Calculated properties

Compound  Symmetry  Theory  Result
aluminum fluoride (AlF<sub>3</sub>)  P6/mmm  r2SCAN+rVV10  min. optical phonon freq. (Γ point) 149 cm^-1; maximum phonon frequency ω<sub>max</sub> at Γ (with NAC) 813 cm^-1
SbCl<sub>2</sub>F  P-1  r2SCAN+rVV10  min. optical phonon freq. (Γ point) 68 cm^-1; maximum phonon frequency ω<sub>max</sub> at Γ (with NAC) 541 cm^-1; mean infrared-active phonon frequency 107 cm^-1
magnesium phosphide (Mg<sub>3</sub>P<sub>2</sub>)  P-3m1  r2SCAN+rVV10  min. optical phonon freq. (Γ point) 155 cm^-1; maximum phonon frequency ω<sub>max</sub> at Γ (with NAC) 424 cm^-1
HgK<sub>2</sub>Se<sub>2</sub>  Pbam  r2SCAN+rVV10  min. optical phonon freq. (Γ point) 33 cm^-1; maximum phonon frequency ω<sub>max</sub> at Γ (with NAC) 268 cm^-1
zinc-blende gallium antimonide  -  r2SCAN+rVV10  min. optical phonon freq. (Γ point) 227 cm^-1; maximum phonon frequency ω<sub>max</sub> at Γ (with NAC) 235 cm^-1; mean infrared-active phonon frequency 227 cm^-1
BiSrLi  Pnma  r2SCAN+rVV10  min. optical phonon freq. (Γ point) 51 cm^-1; maximum phonon frequency ω<sub>max</sub> at Γ (with NAC) 332 cm^-1; mean infrared-active phonon frequency 101 cm^-1
SnCuAcSe<sub>3</sub>  Cmcm  r2SCAN+rVV10  min. optical phonon freq. (Γ point) 36 cm^-1; highest phonon frequency 186 cm^-1
CaSr<sub>2</sub>ICl<sub>5</sub>  Pca2<sub>1</sub>  r2SCAN+rVV10  min. optical phonon freq. (Γ point) 23 cm^-1; maximum phonon frequency ω<sub>max</sub> at Γ (with NAC) 270 cm^-1; mean infrared-active phonon frequency 57 cm^-1
BiZrSbS5  Cm  r2SCAN+rVV10  min. optical phonon freq. (Γ point) 18 cm^-1; maximum phonon frequency ω<sub>max</sub> at Γ (with NAC) 348 cm^-1
Rb<sub>2</sub>TeI<sub>2</sub>Br<sub>4</sub>  I4/m  r2SCAN+rVV10  min. optical phonon freq. (Γ point) 26 cm^-1; maximum phonon frequency ω<sub>max</sub> at Γ (with NAC) 213 cm^-1
tin monosulfide (SnS)  P4/nmm  r2SCAN+rVV10  min. optical phonon freq. (Γ point) -78 cm^-1; maximum phonon frequency ω<sub>max</sub> at Γ (with NAC) 296 cm^-1
CuBiLi<sub>2</sub>Cl<sub>6</sub>  R3  r2SCAN+rVV10  min. optical phonon freq. (Γ point) 60 cm^-1; maximum phonon frequency ω<sub>max</sub> at Γ (with NAC) 327 cm^-1
MgCs<sub>4</sub>Ge<sub>3</sub>Cl<sub>12</sub>  R3m  r2SCAN+rVV10  min. optical phonon freq. (Γ point) 29 cm^-1; maximum phonon frequency ω<sub>max</sub> at Γ (with NAC) 307 cm^-1; mean infrared-active phonon frequency 38 cm^-1
rhenium ditelluride (ReTe<sub>2</sub>)  F-43m  r2SCAN+rVV10  min. optical phonon freq. (Γ point) 64 cm^-1; maximum phonon frequency ω<sub>max</sub> at Γ (with NAC) 266 cm^-1
potassium nitrite (KNO<sub>2</sub>)  Cm  r2SCAN+rVV10  min. optical phonon freq. (Γ point) 88 cm^-1; maximum phonon frequency ω<sub>max</sub> at Γ (with NAC) 1362 cm^-1
In2IBr  Amm2  r2SCAN+rVV10  min. optical phonon freq. (Γ point) -3 cm^-1; maximum phonon frequency ω<sub>max</sub> at Γ (with NAC) 128 cm^-1